Computed values

harmonic transition-state theory on r2SCAN+rVV10//rev-vdW-DF2 run on reaction Mo((CH3)3CNH)(NH2)* + H* → Mo(NH2)* + (CH3)3CNH2* on Mo/N-terminated β-Mo2N(001) (remark: the same calculation in rev-vdW-DF2 missed its lab check on barriers; only an estimate, as no saddle converged) finished: log10(k_rev/s⁻¹) at 300 °C, per site at unit coverages = 6.8
harmonic transition-state theory on RPBE//rev-vdW-DF2 run on *SiHCl → *SiH + *Cl on t-WSi₂(112) (tetragonal phase, Si-terminated) (remark: a lower minimum than the products' lies just after the saddle) finished: log10(k_rev/s⁻¹) at 300 °C, per site at unit coverages = 7.1
harmonic transition-state theory on RPBE//rev-vdW-DF2 run on reaction of adsorbed Al(CH₃)₂Cl₂ with adsorbed Ti(CH₃)Cl₂ to give adsorbed Ti(CH₃)₂Cl₂ and adsorbed Al(CH₃)Cl₂ on Al-terminated γ-TiAl(110) (remark: only an estimate, as no saddle converged) finished: log10(k_rev/s⁻¹) at 300 °C, per site at unit coverages = 1.9
harmonic transition-state theory on optB88-vdW//rev-vdW-DF2 run on formation of 2 OH* from H₂O* and O* on the Mo(110) facet (remark: the same calculation in rev-vdW-DF2 missed its lab check on barriers) finished: log10(k_rev/s⁻¹) at 300 °C, per site at unit coverages = 8.6
harmonic transition-state theory on RPBE//rev-vdW-DF2 run on *BHN(C(CH₃)(NCH₃))(CH₃) → *BN(C(CH₃)(NCH₃))(CH₃) + *H over Ru(101̄5) finished: log10(k_rev/s⁻¹) at 300 °C, per site at unit coverages = 4.8
harmonic transition-state theory on RPBE//rev-vdW-DF2 run on reaction TiI4* + Si* → TiI3* + SiI* on Si-terminated C54-TiSi2(111) finished: log10(k_rev/s⁻¹) at 300 °C, per site at unit coverages = 4.9
harmonic transition-state theory on RPBE//rev-vdW-DF2 run on reaction Ni(iPr-amd)2* → Ni(iPr-amd)* + iPr-amd* on Ni-terminated δ-Ni2Si(100) (axes b < a < c), iPr-amd: N,N'-diisopropylacetamidinate (remark: DFT didn't follow the whole path) finished: log10(k_rev/s⁻¹) at 300 °C, per site at unit coverages = -5.5, log10 of the reaction probability per incident gas molecule at 300 °C = -13.1
harmonic transition-state theory on rev-vdW-DF2 run on CH₃C* → CH₃* + C* on Al/Sc-terminated Al₃Sc(111) (remark: this method missed its lab check on barriers; an adsorbed atom has sunk below the surface) finished: log10(k_rev/s⁻¹) at 300 °C, per site at unit coverages = -5.1
harmonic transition-state theory on r2SCAN+rVV10//rev-vdW-DF2 run on SiH₃Cl* → SiH₂Cl* + H* on the Si-terminated (101̄1) surface of hexagonal MoSi₂ (remark: the same calculation in rev-vdW-DF2 missed its lab check on barriers; a pose with a barely broken bond is lower; the saddle is mainly another motion than the bond's breaking; further bonds break past the saddle) finished: log10(k_rev/s⁻¹) at 300 °C, per site at unit coverages = 2.0
harmonic transition-state theory on optB88-vdW//rev-vdW-DF2 run on reaction W((CH3)3CN)* + O* → W(CH3C(CH2)(CH3)N)* + OH* on W(110) (remark: the same calculation in rev-vdW-DF2 missed its lab check on barriers; the barrier may be far too high, as the path may not begin at the reactant's lowest pose) finished: log10(k_rev/s⁻¹) at 300 °C, per site at unit coverages = 3.9
harmonic transition-state theory on r2SCAN+rVV10//rev-vdW-DF2 run on dissociation of adsorbed CH₃C(CH₃)N into adsorbed CH₃C(CH₂)N and H on the Co/Si-terminated CoSi(100) surface (remark: the same calculation in rev-vdW-DF2 missed its lab check on barriers; the energy of spin polarization is rev-vdW-DF2's; the slab's lower magnetic state isn't used) finished: log10(k_rev/s⁻¹) at 300 °C, per site at unit coverages = 8.2
harmonic transition-state theory on RPBE//rev-vdW-DF2 run on reaction Al(C2H5)2(Cp)* → Al(C2H5)(Cp)* + C2H5* on Al-terminated Al3Ti(110) (remark: the barrier may be far too high, as the path may not begin at the reactant's lowest pose; the saddle is mainly another motion than the bond's breaking) finished: log10(k_rev/s⁻¹) at 300 °C, per site at unit coverages = 5.3, log10 of the reaction probability per incident gas molecule at 300 °C = -11.7
harmonic transition-state theory on RPBE//rev-vdW-DF2 run on the reaction C6H6* → cyclo[CCHCHCHCHCH]* + H* on Ru/Si-terminated CsCl-type RuSi(110) (remark: the barrier may be too low, as DFT didn't follow the whole path) finished: log10(k_rev/s⁻¹) at 300 °C, per site at unit coverages = 9.0, log10 of the reaction probability per incident gas molecule at 300 °C = -15.9
harmonic transition-state theory on optB88-vdW//rev-vdW-DF2 run on reaction chain-C6* → 2 CCC* on Al/Co-terminated CoAl(110), chain-C6: a chain of bare carbon atoms (remark: the same calculation in rev-vdW-DF2 missed its lab check on barriers; the program warned about an electronic state) finished: log10(k_rev/s⁻¹) at 300 °C, per site at unit coverages = -1.0
harmonic transition-state theory on RPBE//rev-vdW-DF2 run on the reaction NH3* + Cl* → NH2* + HCl* on Ni/Si-terminated NiSi(010) (axes b < a < c) finished: log10(k_rev/s⁻¹) at 300 °C, per site at unit coverages = 13.1
harmonic transition-state theory on RPBE//rev-vdW-DF2 run on loss of one N atom from adsorbed N₂O to the Rh(111) surface, leaving NO* and N* finished: log10(k_rev/s⁻¹) at 300 °C, per site at unit coverages = -5.4, log10 of the reaction probability per incident gas molecule at 300 °C = -8.9